DFT results

copper dichloride, 2D form, uniaxially strained in-plane by +3%, normal to a shortest lattice vector, remaining dimensions unchanged / r2SCAN (remark: doubtful) / ionization potential: 7.07 eV
TlI, sheet, +3% biaxial strain in its plane / r2SCAN / ionization potential: 5.72 eV
MgCdCl4, 2D form, uniaxial ΔL/L_0 = -1% along the in-plane direction orthogonal to a shortest lattice vector / HSE06@PBE / ionization potential: 8.87 eV
TiSnS4, 2D form, constrained to the ZrSnS4 lattice / WC / ionization potential: 6.61 eV
NbRhS4, 2D form / HSE06 / ionization potential: 6.36 eV
Ga2TeSe, 2D form, uniaxial ΔL/L_0 = +2% along the in-plane direction orthogonal to a shortest lattice vector / PBEsol (remark: doubtful) / ionization potential: 5.45 eV
TiSn3S4Se4, sheet / revPBE (remark: doubtful) / ionization potential: 5.80 eV
Sb2AsPS8, 2D form / r2SCAN+D4 / ionization potential: 5.80 eV
Ge2SSe, 2D form / WC / ionization potential: 4.55 eV
zirconium(II) bromide, 2D form, constrained to the ZrI2 lattice / PBEsol / ionization potential: 4.16 eV
diantimony tritelluride, 2D form, biaxially strained in plane by -0.5% / PBE+D3(BJ) / ionization potential: 4.81 eV
CoBr2, sheet / LAK / ionization potential: 6.86 eV
MgZnAsCl, 2D form / PBE (remark: doubtful) / ionization potential: 4.70 eV
titanium disulphide, 2D form / r2SCAN / ionization potential: 6.06 eV
TiMo3S6Se2, 2D form, biaxially strained in plane by +3% / PBE (remark: doubtful) / ionization potential: 5.90 eV
Pt4SeS7, 2D form, biaxially strained in plane by +2% / r2SCAN (remark: doubtful) / ionization potential: 6.58 eV